With MACE-MPA-0 (machine-learned potential), we obtain for Al7P6Sb in Cm (at 1 GPa) a cell volume per atom of 21 Å³ per atom.
As measured, unstrained Bi2Te3 (R-3m) has a smallest direct gap of 0.18 eV. With PBE0, we obtain for dibismuth tritelluride in P-3m1 ((0001)-plane biaxial strain: +2%) a theoretical smallest direct gap of 1.513 eV.
Calculations on ZnLiSeH in R-3m with TASK yield an effective mass of electrons of 0.47 m_0.
Calculations on Ga2AlCo2 in P-3m1 (at the lattice parameters of Co2AlSi2) with HSE06 hybrid DFT yield a theoretical energy band gap of 0.0 eV.
With MS-PBEl, we obtain for In12Mn in Im-3 (under 3 GPa) a power reflection coefficient at 589 nm of 84.85 %, a real part of the complex refractive index at 589 nm of 1.648, an extinction coefficient k at 589 nm of 6.041, a real part of the complex refractive index at 193 nm of 0.207 and an extinction coefficient k at 193 nm of 1.917.
With SOGGA, we obtain for Sn3HfS7Te in P3m1 an average DOS within approximately ±0.4 eV of the Fermi level of 0.181 states/eV per atom.
With r2SCAN meta-GGA, we obtain for TaVCo2 in P21/m (at 8 GPa) an average DOS within approximately ±0.2 eV of the Fermi level of 0.584 states/eV per atom.
With r2SCAN meta-GGA, we obtain for NiTa8C4S8 in R-3m an average DOS within approximately ±0.4 eV of the Fermi level of 0.257 states/eV per atom, a spin polarization near EF of -14.37 % and a highest spin moment of any atom of 1.175 μ_B.
Calculations on Mn2Sr3O5 in Immm with r2SCAN meta-GGA yield a net magnetization of 0.7 Bohr magnetons per atom.
Calculations on Ni2VPO7 in Cm (spins up-up-down) with r2SCAN meta-GGA yield a net magnetization of 0.1 Bohr magnetons per atom.
With GGA-PBEsol, we obtain for Mn3BeTe4 in P-4m2 a highest spin moment of any atom of 4.089 μ_B.
With r²SCAN+D3(BJ), we obtain for CClAs in I4mm (at 1.5 GPa) a C11 of 11.78 GPa, a C12 of 17.23 GPa, a C13 of 5.73 GPa, a C33 of 41.72 GPa and a C44 of -3.44 GPa.
With PET-OMat-S (machine-learned potential), we obtain for Sn8PdNi in C222 (remark: without LO-TO splitting) a highest optical phonon frequency at Γ of 169 cm^-1.
With MACE-MPA-0 (machine-learned potential), we obtain for IrAsTe in Pmn21 a formation energy of -0.4 eV per atom.
With HSE06 hybrid DFT, we obtain for Sn2Au2YCa in P-3m1 an average DOS within approximately ±0.2 eV of the Fermi level of 0.396 states/eV per atom.
With r²SCAN0, we obtain for CH3Cl3Sn in Pnma a theoretical smallest direct gap of 6.370 eV.